First-principles data

Q: What does r²SCAN give for Pt₂HfSi₂ [I4/mmm] (lattice parameters set to HfNi₂Si₂ values)?
A: The density of states within about 0.2 eV of the Fermi level is 0.451 states/eV per atom.

Task: estimate the HSE06 result for MgCu₂GeSe₄ [I-4].
Answer: calculated band gap 1.39 eV

Q: What does r²SCAN+rVV10 give for SnHfSe₃Te [P3m1]?
A: The volume is 27.2 Å³/atom.

Task: estimate the LDA result for LaO [I-43m] (remark: doubtful: it includes the strain energy of another functional's geometry).
Answer: formation energy -2.91 eV/atom

Q: What does MACE-MPA-0 (machine-learned potential) give for GaMgCr₈ [P-1]?
A: The transverse speed of sound in a polycrystal is 3.575 km/s and the elastic Debye temperature is 507.1 K.

Task: estimate the optPBE-vdW result for GaIn₃SbAs₃ [Amm2].
Answer: lowest optical phonon at the zone centre (negative if imaginary) 37.73 cm⁻¹

Q: What does HSE06+BSE give for palmierite-type Nb₂Ba₃O₈ ((0001) in-plane biaxial strain of -2.4%)?
A: The binding energy of the lowest direct exciton is 1.252 eV, the energy of the lowest bright exciton is 5.146 eV and the refractive index at 589 nm with excitons is 2.012.

Q: What does PBEsol give for ScSrS₂Cl [C2/m]?
A: The hole mass (harmonic mean over directions) is 0.691 m_e.